DFT results

Crystal & Space group & Case & Theory & Volume [Å³/atom] \\
\hline
TaWN2 & Imm2 & - & GGA-PBE & 10.6 \\
Al4AsSb3 & R3m & - & r²SCAN & 27.8 \\
Ge5Si3 & P3m1 & - & GFN1-xTB (tight binding) & 23.4 \\
tetragonal HfSr2SiO6 & P4/mmm, No. 123 & at a pressure of 5 GPa & GGA-PBEsol & 11.6 \\